Calculated properties

At the HSE06 level, interstitial O near the interface of amorphous HfO2 on amorphous InGaZn4O7 (1.6 Å into the amorphous HfO2 from interface 2, bonded to 1 O at charge +2, bonded to 1 Hf + 1 In + 2 Zn at charge -2) (remark: one site in one model; the defect moves or rebonds away from this site; its depth differs with its charge; this method missed its lab check) shows a thermodynamic transition level ε(+1/-1) relative to the valence band maximum of amorphous InGaZn$_4$O$_7$ of 1.93 eV, an E$_{CBM}$(a-InGaZn$_4$O$_7$) − ε(+1/-1) of 0.55 eV, a thermodynamic transition level ε(+1/-1) relative to the valence band maximum of amorphous HfO$_2$ of 1.90 eV, an E$_{CBM}$(a-HfO$_2$) − ε(+1/-1) of 3.66 eV, a thermodynamic transition level ε(-1/-2) relative to the valence band maximum of amorphous InGaZn$_4$O$_7$ of 1.99 eV and an E$_{CBM}$(a-InGaZn$_4$O$_7$) − ε(-1/-2) of 0.49 eV.

According to TASK, N_O defect near the interface between amorphous Al$_2$O$_3$ and the amorphous InGaZn$_4$O$_7$ beneath it (a-Al$_2$O$_3$ side, 0.0 Å from interface 1, local coordination 2 Al + 2 Zn) (remark: one site in one model; one charge is only metastable; the glass itself may hold the carrier; includes a wider rearrangement of the stack; the same calculation in HSE06 missed its lab check) has a thermodynamic transition level ε(+3/+2) relative to the valence band maximum of amorphous InGaZn$_4$O$_7$ of -0.18 eV.